DFT results

Within LAK with a full core hole on r2SCAN geometries, an O atom (neighbours Ga at 1.89 Å (which has 5 O), Ga at 1.93 Å (5 O), In at 2.05 Å (5 O)) in amorphous indium-gallium oxide (1:5 In:Ga) (defect-free melt-quenched model 3, after rearrangement to a lower-energy configuration, 1 eV broadening, energies calibrated against the measured peak of ZnO) (remark: such values missed their lab check; a learned potential made the glass) is found to have an O K-edge absorption threshold (taken at a cross-section of 0.25 Mb) of 532.24 eV, a center of gravity of the O K-edge absorption from 528 to 548 eV of 539.15 eV, an energy of the 1st of 3 peaks in the oxygen K-edge X-ray absorption spectrum of 534.2 eV, an energy of the 2nd of 3 maxima in the oxygen K-edge X-ray absorption spectrum of 539.2 eV and an energy of the 3rd of 3 peaks in the O K-edge XAS spectrum of 542.4 eV.
Within LAK with a full core hole on r2SCAN geometries, an O atom (neighbours In at 2.09 Å (which has 6 O), In at 2.10 Å (5 O), In at 2.30 Å (6 O)) in amorphous InGaZnO4 (cooled at 270 K/ps) (defect-free, quenched sample 8, rearranged to a lower form, 1 eV broadening, energy scale calibrated to ZnO's measured peak) (remark: such values missed their lab check; a learned potential made the glass) is found to have an O K-edge absorption threshold (taken at a cross-section of 0.25 Mb) of 530.99 eV, a center of gravity of the O K-edge absorption from 528 to 548 eV of 538.24 eV, an energy of the 1st of 3 peaks in the oxygen K-edge X-ray absorption spectrum of 532.8 eV, an energy of the 2nd of 3 maxima in the oxygen K-edge X-ray absorption spectrum of 537.7 eV and an energy of the 3rd of 3 peaks in the O K-edge XAS spectrum of 543.6 eV.
An O atom (neighbours Ga at 1.82 Å (which has 4 O), Zn at 1.97 Å (4 O), Zn at 2.04 Å (4 O), Zn at 2.07 Å (4 O)) in amorphous gallium-zinc oxide (1:5 Ga:Zn) (defect-free, melt-quenched sample 5, broadened by 1 eV, energy scale aligned to the experimental peak of ZnO) was studied in r2SCAN with a full core hole (remark: such values missed their lab check; a learned potential made the glass), where its O K-edge absorption threshold (taken at a cross-section of 0.25 Mb) equals 532.66 eV, its center of gravity of the O K-edge absorption from 528 to 548 eV equals 538.59 eV and its E_peak of the O K-edge absorption (single peak) equals 537.7 eV.
Within LAK with a full core hole on r2SCAN geometries, an O atom (neighbours Ga at 1.86 Å (which has 4 O), Ga at 1.90 Å (4 O), Ga at 2.09 Å (5 O)) in amorphous mixed oxide of indium, gallium and zinc in the atomic proportions 2:3:1 (defect-free, melt-quenched sample 7, broadened by 1 eV, energy scale aligned to the experimental peak of ZnO) (remark: such values missed their lab check; a learned potential made the glass) is found to have an O K-edge absorption threshold (taken at a cross-section of 0.25 Mb) of 532.77 eV, a center of gravity of the O K-edge absorption from 528 to 548 eV of 538.36 eV, an energy of the 1st of 3 peaks in the oxygen K-edge X-ray absorption spectrum of 534.8 eV, an energy of the 2nd of 3 maxima in the oxygen K-edge X-ray absorption spectrum of 537.4 eV and an energy of the 3rd of 3 peaks in the O K-edge XAS spectrum of 541.4 eV.
An O atom (neighbours Zn at 1.92 Å (which has 4 O), Zn at 1.94 Å (4 O), In at 2.09 Å (5 O), Zn at 2.10 Å (5 O)) in amorphous indium-zinc oxide (1:2 In:Zn) (defect-free, melt-quenched sample 4, broadened by 1 eV, energy scale aligned to the experimental peak of ZnO) was studied in r2SCAN with a full core hole (remark: such values missed their lab check; a learned potential made the glass), where its O K-edge absorption threshold (taken at a cross-section of 0.25 Mb) equals 532.21 eV, its center of gravity of the O K-edge absorption from 528 to 548 eV equals 538.81 eV, its energy of the 1st of 2 peaks in the oxygen K-edge X-ray absorption spectrum equals 534.7 eV and its energy of the 2nd of 2 maxima in the oxygen K-edge X-ray absorption spectrum equals 540.8 eV.
An O atom (of a hydroxyl; neighbours Ga at 1.92 Å (which has 4 O), Zn at 2.08 Å (4 O), Zn at 2.22 Å (5 O); H at 0.970 Å; 0.97 Å from the defect) at interstitial H (charge +1; as a hydroxyl; nearest metals Ga at 2.4 Å, Zn at 2.5 Å, Zn at 2.6 Å, Ga at 2.8 Å and Zn at 3.1 Å) in amorphous Ga-Zn oxide (Ga:Zn = 1:2) (1 eV broadening, energy scale calibrated to ZnO's measured peak) was studied in LAK with a full core hole on r2SCAN geometries (remark: such values missed their lab check; a learned potential made the glass), where its O K-edge absorption threshold (taken at a cross-section of 0.25 Mb) equals 533.86 eV, its center of gravity of the O K-edge absorption from 528 to 548 eV equals 539.02 eV and its E_peak of the O K-edge absorption (single peak) equals 536.6 eV.
An O atom (neighbours In at 2.07 Å (which has 5 O), In at 2.07 Å (5 O), In at 2.14 Å (5 O)) in amorphous indium-zinc oxide (5:1 In:Zn) (defect-free, melt-quenched sample 2, broadened by 1 eV, energy scale aligned to the experimental peak of ZnO) was studied in LAK with a full core hole on r2SCAN geometries (remark: such values missed their lab check; a learned potential made the glass), where its O K-edge absorption threshold (taken at a cross-section of 0.25 Mb) equals 531.40 eV, its center of gravity of the O K-edge absorption from 528 to 548 eV equals 538.17 eV, its energy of the 1st of 3 peaks in the oxygen K-edge X-ray absorption spectrum equals 533.1 eV, its energy of the 2nd of 3 maxima in the oxygen K-edge X-ray absorption spectrum equals 537.7 eV and its energy of the 3rd of 3 peaks in the O K-edge XAS spectrum equals 543.3 eV.
Within r2SCAN with a full core hole, an O atom (of a hydroxyl; neighbours In at 2.11 Å (which has 6 O), In at 2.29 Å (6 O), In at 2.38 Å (6 O); H at 0.980 Å; 0.98 Å from the defect) at interstitial H (charge +1; as a hydroxyl; nearest metals In at 2.4 Å, In at 2.6 Å, In at 2.7 Å, Ga at 2.8 Å and Ga at 2.8 Å) in amorphous mixed oxide of indium, gallium and zinc in the atomic proportions 4:1:1 (1 eV smearing, energy calibration from the experimental ZnO peak position) (remark: such values missed their lab check; a learned potential made the glass; includes a lasting rearrangement of the glass) is found to have an O K-edge absorption threshold (taken at a cross-section of 0.25 Mb) of 533.32 eV, a center of gravity of the O K-edge absorption from 528 to 548 eV of 539.43 eV, an energy of the 1st of 2 peaks in the oxygen K-edge X-ray absorption spectrum of 535.2 eV and an energy of the 2nd of 2 maxima in the oxygen K-edge X-ray absorption spectrum of 539.5 eV.